When gaseous IrO2F⁺ (doublet, cation of: fluorodioxoiridium) is calculated with ωB97X-D3(BJ), the Hirshfeld charge q(Ir) is 1.02 e, the minimum Hirshfeld atomic charge q(O) is 0.00 e, the maximum Hirshfeld partial charge among the O atoms is 0.02 e, the Hirshfeld charge q(F) is -0.04 e, the Hirshfeld spin population on the Ir atom is 0.47 and the least positive Hirshfeld spin population of any oxygen atom is -0.01.
We ran ωB97X-D3(BJ) on gaseous Ir(EtCp)(CO)2⁺ (doublet, cation of: dicarbonyl(ethylcyclopentadienyl)iridium) and found that its Hirshfeld charge q(Ir) is 0.21 e, its q<sub>Hirshfeld</sub>(EtCp) is 0.50 e, its net Hirshfeld charge of each carbonyl (CO) ligand is 0.14 e, its Hirshfeld spin population on the Ir atom is 0.50, its Hirshfeld spin population on the ethylcyclopentadienyl ligand is 0.32 and its Hirshfeld α − β electron population per carbonyl ligand is 0.09.